First-principles data

Task: estimate the transition-state theory on rev-vdW-DF2//r2SCAN+rVV10 result for the reaction [C6H5N]H* + Hf(NMe2)4 → [C6H5N]Hf(NMe2)3* + HNMe2 (Hf(NMe2)4 = tetrakis(dimethylamido)hafnium) at a full inhibitor layer of aniline (bound by aniline → C6H6N* + H*; 3.6 per nm²) on pristine Si–Co–Si trilayer-terminated CoSi2(111) (A = 1.10 nm², P = 10 Pa) (remark: not checked against measurements; from a constrained structure, not a true saddle; the final products' energy is unknown; with estimated vibrations).
Answer: log10 of the site-normalized net reaction rate in s⁻¹ at 150 °C, with competing channels neglected -68.4, log10 of the site-normalized net reaction rate in s⁻¹ at 250 °C, with competing channels neglected -56.9 and log10 of the site-normalized net reaction rate in s⁻¹ at 350 °C, with competing channels neglected -49.0

Task: estimate the transition-state theory on rev-vdW-DF2//r2SCAN+rVV10 result for the reaction [C6H5O]* + Ru(tmm)(CO)3 → [C6H5O]Ru(tmm)(CO)2* + CO (Ru(tmm)(CO)3 = tricarbonyl(trimethylenemethane)ruthenium) at a full inhibitor layer of phenol (bound by phenol + OH* → C6H5O* + H2O; 4.1 per nm²) on amorphous SiO2 with 4.1 OH per nm² (1.45 nm² cell, gas at 10 Pa) (remark: not checked against measurements; from a constrained structure, not a true saddle; one patch of a glass that a learned potential made; the final products' energy is unknown; the slab has a lower form; with estimated vibrations).
Answer: log10 of the site-normalized net reaction rate in s⁻¹ at 150 °C, with competing channels neglected -52.9, log10 of the site-normalized net reaction rate in s⁻¹ at 250 °C, with competing channels neglected -43.1 and log10 of the site-normalized net reaction rate in s⁻¹ at 350 °C, with competing channels neglected -36.5